Calculated properties

formula, case, theory, remark, initial-state F 1s core-level binding energy shift relative to the pristine crystal for an atom 0.5 Å from the defect center [eV], initial-state F 1s core-level binding energy shift relative to the pristine crystal for an atom 1.8 Å from the defect center [eV], F 1s binding-energy shift from the defect-free crystal in the initial-state approximation (average of 3 atoms 2.3 Å from the defect center) [eV], Ca 2p binding-energy shift from the defect-free crystal in the initial-state approximation (average of 3 atoms 2.6 Å from the defect center) [eV], F 1s binding-energy shift from the defect-free crystal in the initial-state approximation (average of 3 atoms 2.7 Å from the defect center) [eV], initial-state F 1s core-level binding energy shift relative to the pristine crystal for an atom 2.9 Å from the defect center [eV]
fluorite CaF₂, "F interstitial paired with H at an interstitial site, charge state 0", DFT-r2SCAN, "such values missed their lab check, which had only other elements", 1.47, 1.13, -0.06, 0.27, -0.05, -0.09